Computed values

PbCoIrMn [F-43m], same cell size and shape as MnIrCoGe; PET-OMat-S (machine-learned potential); arithmetic mean of the Voigt and Reuss shear moduli 60.07 GPa; Young's modulus E in the Hill approximation 170.5 GPa; C11 371.4 GPa; C12 340.4 GPa; C44 134.8 GPa; VRH Poisson's ratio 0.419
SnSrO3 [Imma], (100) biaxial strain, ε = -2%; HSE06; a-axis length 5.798 angstrom; length of lattice vector b 7.890 angstrom; lattice parameter c 5.641 angstrom; ρ_calc 6.546 g/cm3; nearest-neighbor distance averaged over all atoms 2.116 angstrom; shortest O–neighbor distance in the first coordination shell 2.017 angstrom [expt.: unstrained SnSrO3 (perovskite, Pnma): density 6.434 g/cm³ (from unit-cell volume)]
Al6Zn6ScY2 [Fmmm], +2.4% [001] uniaxial strain, lateral dimensions fixed; PBEsol; DOS near E_F (about ±0.4 eV) 0.296 states/eV per atom; strain energy 5.129 meV/atom; σ (uniaxial, tension positive) 3.573 GPa
In2Sr3O5Se [P4/mmm]; SevenNet-0 (machine-learned potential); V/N 18.1 Å³/atom
Pd5Ni7Ti2Sc2 [I-42m], (001) biaxial strain, ε = +3%; LDA; DOS near E_F (about ±0.4 eV) 0.807 states/eV per atom
Al2In4N5P [P3m1]; rev-vdW-DF2; DOS near E_F (about ±0.4 eV) 0.093 states/eV per atom
AlGaSrS4 [P4/nbm]; PET-OMat-S (machine-learned potential); C44 18.13 GPa; VRH Poisson's ratio 0.251; polycrystalline longitudinal elastic wave velocity v_l 4.451 km/s; polycrystalline shear wave velocity 2.568 km/s; elastic-constant Debye temperature T_D 293.1 K
CaAg2SiS4 [Pmn21], (001) biaxial strain, ε = -1.5%; r2SCAN; distance from S to its farthest first-shell neighbor 2.130 angstrom; strain perpendicular to the (001) plane 2.138 %
BiHfBa2O6 [P-1], -2.4% biaxial strain in (010), no Poisson relaxation; MACE-MPA-0 (machine-learned potential) (remark: doubtful); strain energy 17.97 meV/atom; mean in-plane normal stress in the tension-positive convention -7.969 GPa
AlWNb2 [P4/mmm]; LDA+SOC; DOS near E_F (about ±0.2 eV) 0.771 states/eV per atom; ⟨v_F⟩ 3.047 10⁵ m/s
In2ZnGeO6 [P-6m2]; MACE-MPA-0 (machine-learned potential); bulk modulus B 114 GPa
KLiMoO4 [I-4]; LDA+U; calculated minimum vertical band gap 4.638 eV
TiZr2S6 [P-31m]; LDA; C33 58.01 GPa; C44 18.12 GPa; VRH Poisson's ratio 0.206
CaPb3O4 [Cmmm]; PBE0; calculated electronic band gap 0.81 eV
AlNiCl6 [C2/m]; rev-vdW-DF2; E_f -1.18 eV atom⁻¹
Mo5V2 [C2/m]; r2SCAN; E_f -0.12 eV atom⁻¹